According to r2SCAN, YPdZn in C2/m has an average Y Bader charge of 1.67 e, an average Pd Bader charge of -1.32 e and an average Zn Bader charge of -0.35 e.

According to r²SCAN+rVV10, C9H13Cl2N3O4PtS in P-1 has a formation energy per atom of -0.3 eV/atom.

According to r2SCAN, NiRh₃Zn₄ in P4/mmm, tetragonal has a real permittivity ε′ at 633 nm of -3.8 and an imaginary part of the dielectric function at 633 nm of 15.

According to r²SCAN+rVV10, RbCeBr5 in C2/c has a conduction-band density-of-states effective mass of 46 mₑ, a NC (300 K) of 7.9e+21 per cm³, an energy separation between the two lowest conduction bands of 0.00 eV, a valence-band hole effective mass of 5.1 mₑ, a hole density-of-states effective mass of 9.2 mₑ and a Nv at room temperature of 7e+20 per cm³.

At the r²SCAN+rVV10 level, K2Ag2TiS4 in P42/mcm shows a formation energy per atom of -1.1 eV/atom.

At the r2SCAN level, CuIn₂LaPd₄ in R3̄m, rhombohedral shows a modulus of elasticity in shear of 15.2 GPa, a Young's modulus of 43.4 GPa, a Poisson coefficient of 0.43, a ρ of 9.38 g cm⁻³, a bulk modulus of 99.4 GPa and a universal anisotropy index A^U of 4.1.

At the r2SCAN level, H₄HfV₂ in I4₁/a, tetragonal shows a volume-specific absorption cross-section σ_abs/V of a small sphere in H₂O (400–700 nm) of 15 μm²/μm³ and a volume-specific absorption cross-section σ_abs/V of a small sphere in H₂O (700–1350 nm) of 4.6 μm²/μm³.

At the r2SCAN level, Al₅Pd₃Y₂ in Ibam, orthorhombic shows a bulk modulus of 108 GPa.

At the r2SCAN level, Ba₂CeLi₂S₅ in C2/m, monoclinic shows an electric field gradient Vzz at Li of 0.097 ×10²¹ V/m², a η of the EFG at Li of 0.61, an abs(CQ) for Li of 0.093 MHz, a max. NQR freq. (Li) of 0.050 MHz, an electric field gradient Vzz at Ba of 7.60 ×10²¹ V/m² and a η of the EFG at Ba of 0.48.

At the r²SCAN+rVV10 level, CsLaTe₂ in R3̄m, rhombohedral shows a modulus of elasticity in shear of 15.3 GPa, a Young's modulus of 38.9 GPa, a Poisson coefficient of 0.27, a ρ of 5.10 g cm⁻³, a bulk modulus of 28.0 GPa and a universal anisotropy index A^U of 1.2.

At the r2SCAN level, Ca₃MgPt₃ in Cmcm, orthorhombic shows an electric field gradient Vzz at Mg of 3.27 ×10²¹ V/m², a η of the EFG at Mg of 0.68, an abs(CQ) for Mg of 15.7 MHz and a max. NQR freq. (Mg) of 4.39 MHz.

According to r²SCAN+rVV10, K4AuICl2 in P2/m has an electric field gradient Vzz at I of -3.51 ×10²¹ V/m², a η of the EFG at I of 0.95, an abs(CQ) for I of 58.3 MHz and a max. NQR freq. (I) of 15.5 MHz.

At the r2SCAN level, AgO₈P₂Pt in P1̄, triclinic shows a distance between the nearest phosphorus and oxygen atoms of 1.52 Å, a distance between the nearest platinum and oxygen atoms of 1.98 Å and a distance between the nearest silver and oxygen atoms of 2.08 Å.

At the r2SCAN level, CoGa₅Mg in P4/mmm, tetragonal shows a calculated electronic band gap of 0.0 eV.

According to r²SCAN+rVV10, AgBiNpS₄ in Imma, orthorhombic has a conduction-band density-of-states effective mass of 7.6 mₑ, a NC (300 K) of 5.2e+20 per cm³, a CB1–CB2 separation within the CBM spin channel of 0.06 eV, a valence-band hole effective mass of 0.74 mₑ, a hole density-of-states effective mass of 0.67 mₑ and a Nv at room temperature of 1.4e+19 per cm³.

At the r2SCAN level, Am₂CO₅ in Cmcm, orthorhombic shows a μ_0M_s of 1.31 T.

According to r²SCAN+rVV10, GeKSe₄Sm in P2₁, monoclinic has an energy offset between the first and second valence bands of 0.08 eV.

According to r2SCAN, BiScO3 in R-3 has a conduction-band density-of-states effective mass of 1.3 mₑ, a NC (300 K) of 3.8e+19 per cm³, an energy separation between the two lowest conduction bands of 1.53 eV, a valence-band hole effective mass of 1.7 mₑ, a hole density-of-states effective mass of 1.6 mₑ and a Nv at room temperature of 5.1e+19 per cm³.

According to r²SCAN+rVV10, La6AsSe2S3 in C2/m has an average La Bader charge of 1.58 e, an average As Bader charge of -1.79 e, an average Se Bader charge of -1.47 e and an average S Bader charge of -1.58 e.

At the r2SCAN level, CuZn₃Zr₂ in Pmm2, orthorhombic shows a Zr 4d partial density of states at the Fermi level per eV per Zr atom of 1.39, a Cu 3d partial density of states at the Fermi level per eV per Cu atom of 0.16 and a Zn 3d partial density of states at the Fermi level per eV per Zn atom of 0.021.

According to GW (G0W0 from r²SCAN), Li₂CaSiO₄ (lithium calcium orthosilicate) in I4̄2m, tetragonal has a calculated Eg (direct) of 9.10 eV, a VBM quasiparticle weight Z of 0.80 and a quasiparticle residue at the bottom of the conduction band of 0.86.

According to r2SCAN, SrNi2Ge2 in I4/mmm has a Sr 4d partial density of states at the Fermi level per eV per Sr atom of 0.41, a Ni 3d partial density of states at the Fermi level per eV per Ni atom of 0.69, a Ge 4s partial density of states at the Fermi level per eV per Ge atom of 0.044 and a Ge 4p partial density of states at the Fermi level per eV per Ge atom of 0.43.

According to r2SCAN, O₈P₂PaRb in P3̄, trigonal has an electric field gradient Vzz at Rb of 5.24 ×10²¹ V/m², a η of the EFG at Rb of 0.00, an abs(CQ) for Rb of 16.9 MHz, a max. NQR freq. (Rb) of 8.46 MHz, an electric field gradient Vzz at Pa of -19.1 ×10²¹ V/m² and a η of the EFG at Pa of 0.00.

At the r²SCAN shifted to the HSE06 gap level, As₂CsO₈Pu in P3̄, trigonal shows a calculated onset–gap separation (E_onset − E_gap) of 0.09 eV, a direct-transition absorption onset at α = 10 × 10⁴ cm⁻¹ of 3.45 eV, an α at 589 nm (direct transitions only) of 0.00 per μm and an ideal solar conversion efficiency of a 0.5 micron thick PV cell without phonon-assisted absorption of 6.0 %.